Calculated properties

HISS run on MoIrGe [Imma] finished: V/N = 14.5 Å³/atom
HSE06 run on LaZr₂Ir₂ [#139], at 3 GPa finished: DOS near E_F (about ±0.2 eV) = 0.608 states/eV per atom
r2SCAN run on KHI₂ [#140], +3% biaxial strain in the (001) plane finished: lattice constant a = 8.286 Å, c-axis lattice parameter = 8.460 Å, calculated density = 3.361 g/cm3, mean nearest-neighbor separation = 2.377 Å, shortest K nearest-neighbour distance = 3.752 Å, longest K–X distance (X = first-shell neighbor) = 3.752 Å
r2SCAN run on Cd₆ZnS₇ [#160] finished: hole eff. mass (directional harmonic avg.) = 0.392 m₀
r2SCAN run on NbRuCo₂ [#123] finished: ΔE_f = -0.04 eV atom⁻¹
WC run on Ca₂SeF₂ [#69] finished: V/N = 17.1 Å³/atom
M06-HF run on ordered Cd₀.₅Hg₀.₅S [#115] finished: calculated direct gap E_g,dir = 5.754 eV
PET-MAD-S 1.6 (machine-learned potential) run on Sc₄NS₃ [#65] finished: ΔE_f = -2.10 eV atom⁻¹
rVV10 run on MnFeSe2 [P-4m2] finished: V/N = 18.9 Å³/atom
PBEsol run on stannite Ag₂CdSnSe₄, +1.5% biaxial strain in the (110) plane (remark: without LO-TO splitting) finished: highest optical phonon frequency at Γ = 218 cm^-1
PBEsol run on Ag₂BiAsO₆ [#5] (remark: without LO-TO splitting) finished: highest optical phonon frequency at Γ = 607 cm^-1
HSE06 run on Pb₅SnSe₃Te₃ [#156] finished: V/N = 31.5 Å³/atom
r2SCAN run on TiRh₄Zn₂Mg [#123] finished: DOS near E_F (about ±0.2 eV) = 0.353 states/eV per atom
PET-OMAD-S (machine-learned potential) run on YScIn₂N₄ [#99] finished: lowest zone-center optical phonon frequency (negative if imaginary) = 103.0 cm^-1
r²SCAN+D3(BJ) run on Sn3S2Se4 [P3m1], +1% uniaxial strain along [0001], other dimensions held finished: calculated direct gap E_g,dir = 1.304 eV
rev-vdW-DF2+SOC run on CrRh2Sn [I4/mmm], -2% uniaxial strain along [110] finished: magnetization M = 0.00 μB per atom